{"compound": "reaction Ru(dmbd)(CO)3* → Ru(CO)3* + dmbd* on Al-terminated RuAl(100)", "system": "dmbd: 2,3-dimethylbutadiene", "method": "harmonic transition-state theory on RPBE//rev-vdW-DF2", "remark": "DFT didn't follow the whole path; the reactant is unbound in this method, so this means little", "log10 of the forward rate coefficient in s⁻¹ at 200 °C": 10.3, "log10 of the forward rate coefficient in s⁻¹ at 300 °C": 10.8, "log10 of the forward rate coefficient in s⁻¹ at 400 °C": 11.2}